Hf2MnRu [Fm-3m] (on the lattice of Ta2MnRu) was studied in revTPSS (remark: doubtful), where its near-E_F spin polarization equals -28.04 %.
Within revTPSS, Sr6ZrSe8 [Fm-3m, no. 225] is found to have a calculated VBM–CBM gap of 1.99 eV.
ScZnGaO4 [Imma, no. 74] was studied in r2SCAN, where its m_h* (harmonic average over directions) equals 1.335 m0.
ScNiSn [F-43m, no. 216] was studied in HSE06, where its electronic density of states near the Fermi level (within about 0.2 eV) equals 0.749 states/eV per atom, its mean carrier speed at the Fermi energy equals 4.131 10⁵ m/s, its isotropic shear modulus μ (Hill approximation) equals 42.05 GPa, its Hill-averaged Young's modulus equals 111.1 GPa, its stiffness matrix element C11 equals 184.9 GPa and its stiffness matrix element C12 equals 62.49 GPa.
AgInSb [Ima2, no. 46] was studied in PBEsol, where its volume equals 22.8 A^3/atom.
Within r2SCAN, CsAgO2 [C2/c, no. 15] (at the lattice parameters of RbAgO2) is found to have a static ε_r of 6.2.
In5N3Sb2 [R-3m, no. 166] was studied in HISS, where its volume equals 18.1 A^3/atom.
Within PBEsol, CuPtAl2 [Pmmm, no. 47] (at the lattice parameters of IrPtAl2) is found to have an electronic density of states near the Fermi level (within about 0.2 eV) of 0.323 states/eV per atom, a mean carrier speed at the Fermi energy of 7.472 10⁵ m/s, an unscreened plasma energy averaged over polarisation directions of 6.660 eV and a ρ_0λ averaged over transport directions of 9.851 10⁻¹⁶ Ω m².
Be3Zn3Se5Te [P3m1, no. 156] was studied in PET-OMAD-S (machine-learned potential), where its volume equals 20.5 A^3/atom.
CTiV [P3m1] (3 + 3 superlattice) was studied in r2SCAN, where its heat of formation equals -0.63 eV/atom.
Ba3STe2 [I4/mmm, no. 139] was studied in r2SCAN, where its ρ_calc equals 4.777 g/cm³, its nearest-neighbor distance averaged over all atoms equals 3.334 angstrom, its a-axis length equals 4.872 angstrom, its c lattice constant equals 20.48 angstrom and its average distance from the Ba site to its 6 nearest neighbors equals 3.437 angstrom.
Within HISS, Sc2PdAl6 [P-3m1, no. 164] (at the lattice parameters of Y2PdAl6) is found to have a calculated VBM–CBM gap of 0.00 eV.
Within r2SCAN, InGa2Al2P5 [Imm2, no. 44] is found to have a speed of sound (longitudinal, polycrystalline) of 6.482 km/s, a polycrystalline shear wave velocity of 3.723 km/s and a Θ_D (elastic) of 444.1 K.
Within vdW-DF3-opt1, Cs2HfCl4Br2 [C2/m] (+3% biaxial strain in the (100) plane) is found to have a volume of 31.9 A^3/atom.
Within PBEsol, HfSeH2 [R3m, no. 160] (-1.5% (0001) biaxial strain) is found to have a lowest zone-centre optic mode frequency (negative when imaginary) of 173.8 cm-1.
Au3Ag [Pmm2] (at 1.5 GPa) was studied in PBEsol, where its volume equals 16.8 A^3/atom.